Simulation summary

We ran LDA on AlAs2B in P-4m2, tetragonal and found that its bulk modulus B is 97 GPa.

We ran PBEsol on OsSeTe in Pmn2_1, orthorhombic (in the unit cell of FeTeSe) and found that its bulk modulus B is 255 GPa.

When rock-salt InN in Fm-3m is calculated with LDA, the bulk modulus B is 185 GPa. Experimentally, it has a bulk modulus of 163 GPa (rock-salt, high-pressure phase, zero-pressure value, energy-dispersive XRD).

We ran PET-OMat-S (machine-learned potential) on chalcopyrite As2SnZn in I-42d, tetragonal and found that its bulk modulus B is 51 GPa.

We ran LDA on Al2AsSb in R3m, rhombohedral and found that its bulk modulus B is 64 GPa.

When CdHgSeTe in R3m, rhombohedral is calculated with PBE+D3(BJ), the bulk modulus B is 43 GPa.

When Ti in Fm-3m, cubic is calculated with PBEsol, the bulk modulus B is 117 GPa. Measurements on Ti (P63/mmc) find a bulk modulus of 110 GPa (polycrystal, 99.0% Ti, annealed bar).

We ran SevenNet-l3i5 (machine-learned potential) on CdLiO2 in R-3m, rhombohedral and found that its bulk modulus B is 74 GPa.

We ran PET-OMAD-S (machine-learned potential) on BIn2Sb3 in I-4m2, tetragonal and found that its bulk modulus B is 55 GPa.

When MoNb in Cmmm, orthorhombic is calculated with r2SCAN, the bulk modulus B is 224 GPa.

When CdHgSe2 in P-4m2, tetragonal is calculated with r2SCAN, the bulk modulus B is 51 GPa.

When Al is calculated with SevenNet-0 (machine-learned potential), the bulk modulus B is 81 GPa. Measurements on it find a bulk modulus of 75 GPa (adiabatic).

When MgCd2HgTe4 in Pm is calculated with SevenNet-0+D3(BJ) (machine-learned potential), the bulk modulus B is 38 GPa.

When BiNb in I4_1md, tetragonal is calculated with PBE, the bulk modulus B is 109 GPa.

We ran PET-MAD-S 1.6 (machine-learned potential) on AlB4N5 in R3m, rhombohedral and found that its bulk modulus B is 311 GPa.

When Pb3SeSnTe3 in P4/mmm, tetragonal is calculated with GFN1-xTB (tight binding), the bulk modulus B is 98 GPa.